Task: estimate the HISS result for missing O atom near the interface of amorphous SiO2 with amorphous InGaZnO4 (3.1 Å from interface 2 on the amorphous InGaZnO4 side) (remark: one site in one model; shallow levels aren't counted; a lower structure may be missing).
Answer: q(E_F = E_VBM), a-InGaZnO4 2 e and equilibrium charge state at E_F = E_C in a-InGaZnO4 0.00 e

Task: estimate the RPBE//rev-vdW-DF2 result for the loss of CH3* from Al(CH3)* to leave Al* on the Ru(0001) facet.
Answer: forward activation barrier from the adsorbed reactant 1.21 eV

Task: estimate the HSE06-D3(BJ)//r2SCAN+rVV10 result for the reaction Si-H* + SiMe3(NMe2) → Si-SiMe3* + HNMe2 (ligand exchange on a hydrogen-ended surface) on H-terminated Si(100)-(2×1) with one H per dimer atom (1.18 nm² surface cell) (remark: not checked against measurements).
Answer: surface reaction barrier from the adsorbed reactant, E_act 1.09 eV, apparent activation energy (TS relative to the separated reactants) 0.53 eV, reverse activation barrier measured from the adsorbed final state 1.02 eV and overall activation energy, largest rise from any state to a later one, with desorption included 1.09 eV

Task: estimate the DFT (r2SCAN) result for InNi2Y2 (Cmmm, No. 65) (crystal structure from r2SCAN, cell edges c, a, b in order of increasing length).
Answer: G/A (ballistic) across (111) 0.624 ×10¹⁵ S/m²

Q: What does HSE06 on r2SCAN+rVV10 geometries give for AlN in the zinc blende structure with titanium occupying 4.17% of the cation sites and carbon 4.17% of the anion sites (cell and ions relaxed to zero stress, single Al46Ti2C2N46 SQS cell) (remark: not checked against measurements)?
A: The relative energy with respect to the wurtzite phase is 54.5 meV per formula unit.

Task: estimate the PBEsol on r2SCAN+rVV10 geometries result for a freestanding (001)-oriented tetragonal HfO2 (P42/nmc) thin film with a thickness of 4 cation layers (Miller indices referred to a 3.6 × 3.6 × 5.2 Å cell, clean surface) (remark: not checked against measurements).
Answer: energy of the uncleaved crystal above the bulk monoclinic phase (space group P21/c) 134.8 meV per cation

Task: estimate the transition-state theory on HSE06-D3(BJ)//r2SCAN+rVV10 with a ωB97M-V cluster correction result for the reaction Cl* + H* → HCl(g) (recombinative desorption) at the two atoms of one dimer (Ge-Cl and Ge-H) on otherwise H-covered Si0.5Ge0.5(001)-2×1, strained to the lattice of Si (−2.0%) (2.36 nm² cell) (remark: r2SCAN+rVV10 missed its lab check on barriers; one random arrangement of the alloy; the products lie above the transition state).
Answer: log10 of the rate constant in s⁻¹ at 400 °C -1.4, log10 of the rate constant in s⁻¹ at 600 °C 2.0, log10 of the rate constant in s⁻¹ at 800 °C 4.1 and log10 of the rate constant in s⁻¹ at 1000 °C 5.5

Q: What does hybrid DFT (HSE06) give for a vacancy on O's site in alpha-Ga2O3 (R-3c) (neutral) (remark: a lower structure may have been missed; this charge state may not be the stable one)?
A: The shortest vacancy–Ga distance is 1.61 Å, the vacancy–Ga distance (2nd nearest Ga atom) is 1.65 Å and the radial distance r from the vacancy to its 3rd to 4th nearest gallium atoms is 2.19 Å.

Task: estimate the r2SCAN+rVV10 on rescaled rev-vdW-DF2 geometries result for N migration at Rh(111) (toward the bulk) (1.8 N/nm², most stable site at depth ≤ 2.15 Å → most stable site at 2.15–4.3 Å depth) (remark: the slab may have a lower magnetic state).
Answer: E_a (overall, without ZPE) 2.74 eV

Task: estimate the hybrid DFT (HSE06) result for a Si atom (bonded to 3 Si at 2.32 to 2.35 Å and 1 Sb at 2.60 Å; bonded to the added Sb; 1.9 Å into the Si from the interface) at a Si dangling bond (backed by three Si) with Sb in place of the Si (charge 0; 0.3 Å into the Si from the interface) in a stack of HfO2 on Si(001) (remark: one small model of the interface).
Answer: IAO atomic charge of silicon in the electronic ground state -0.07 e

Q: What does LAK on r2SCAN geometries give for an O atom (bonded to 3 In at 2.09 to 2.16 Å) in amorphous In-Zn-O with In:Zn = 5:1 (melt-quench model no. 2, without defects) (remark: such values missed their lab check; a learned potential made the glass)?
A: The ¹⁷O quadrupole coupling constant (C_Q) is -1.73 MHz.

Task: estimate the r2SCAN+rVV10 result for an unsupported 12-cation-layer slab model of the (10-10) surface of α-Al2O3 (corundum, R-3c) (top and bottom surfaces each with 9 H2O added per 62 Å², Miller indices of the 4.8 × 4.8 × 13.0 Å cell) (remark: not checked against measurements).
Answer: mean surface M–(μ_3-OH) distance 1.96 Å, average Bader charge of surface OH bonded to 3 cations -0.86 e, average QTAIM charge of surface H2O without cation coordination -0.01 e, mean metal–ligand bond length of surface H2O species attached to 1 metal centre 1.90 Å and average Bader charge per surface H2O with 1 cation neighbor -0.08 e

Task: estimate the optB88-vdW//rev-vdW-DF2 result for CH2CN adsorbed on δ-Ni2Si(100) (b < a < c setting) with Ni termination (remark: the same calculation in rev-vdW-DF2 missed its lab check).
Answer: ΔE_f (vs. CH4(g), NH3(g), H2(g)) 2.49 eV

Q: What does a mean-field microkinetic model on r2SCAN+rVV10//rev-vdW-DF2 (worse than guessing on published processes) give for thermal-mode ALD of MoSi2, step 1 MoCl5, step 2 Si2H6, on the Si-terminated tetragonal MoSi2(112) growth surface (doses: 10 Pa for 2 s then 100 Pa for 10 s, with 5 s purges) (remark: this model missed its lab check; some by-products' volatility is assumed; saturation is unsure, as dense layers rebuild the surface; no growth of MoSi2, with solid MoCl3 favoured; that may be false, as this functional puts deposition too far uphill; not yet steady)?
A: The net growth per cycle (GPC) of Mo at 100 °C is 0.00 atoms/nm² and the net growth per cycle (GPC) of Si at 100 °C is -0.0067 atoms/nm².

Task: estimate the RPBE//rev-vdW-DF2 result for F loss from TaF5* to give TaF4* and F* on the N-terminated (10-11) facet of epsilon-TaN (remark: no saddle was found on the path).
Answer: barrier along the proposed path, relative to the adsorbed reactant 0.02 eV and energy of the highest point on the proposed path relative to the gas-phase reactant -2.02 eV

Q: What does DFT (r2SCAN) give for H_i defect in amorphous In-Zn oxide, cation ratio In:Zn = 2:1 (168-atom supercell, sample 7) (remark: a learned potential made the glass; not checked against measurements)?
A: The mean O-site energy relative to the most stable form identified, over all O sites, +1 charge state is 0.79 eV and the energy scatter (1σ) over all O sites, charge +1 is 0.39 eV.